Compound  Symmetry  System  Functional  Remark  Result
CuO  -  (101) film, about 8 Å thick, with Se for the outermost O  PBE+D4  -  electronic DOS in a window of about ±0.2 eV centered on the Fermi energy 0.422 states/eV per atom; electron spin polarization in an energy window around E$_{F}$ 6.40 %; largest on-site spin moment 0.333 μB
body-centered cubic Mo  -  -  GGA-PBEsol  -  electronic DOS in a window of about ±0.2 eV centered on the Fermi energy 0.629 states/eV per atom; avg. Fermi velocity v$_{F}$ 7.772 10⁵ m/s
(100) Ni$_{2}$SrGe$_{2}$ surface  I4/mmm  12.4 Å thick film  GGA-PBE  -  electronic DOS in a window of about ±0.2 eV centered on the Fermi energy 0.676 states/eV per atom
TiNiSi  P4/nmm  (001) surface, 6.2 Å film  GGA-PBE  doubtful  electronic DOS in a window of about ±0.2 eV centered on the Fermi energy 0.517 states/eV per atom
WTaN$_{2}$  P3m1  -  GGA-PBEsol  -  electronic DOS in a window of about ±0.2 eV centered on the Fermi energy 0.761 states/eV per atom; avg. Fermi velocity v$_{F}$ 2.746 10⁵ m/s
(001) WCoP surface  Pnma  6.7 Å thick film  GGA-PBEsol  -  electronic DOS in a window of about ±0.2 eV centered on the Fermi energy 0.713 states/eV per atom
(110) AlCu$_{2}$Co$_{2}$ surface  Imm2  8.3 Å thick film  rVV10  -  electronic DOS in a window of about ±0.2 eV centered on the Fermi energy 0.747 states/eV per atom; electron spin polarization in an energy window around E$_{F}$ -47.34 %; largest on-site spin moment 1.554 μB
TiTaSi2  R-3m  (11-20) surface, 3.6 Å film  rev-vdW-DF2  -  electronic DOS in a window of about ±0.2 eV centered on the Fermi energy 0.649 states/eV per atom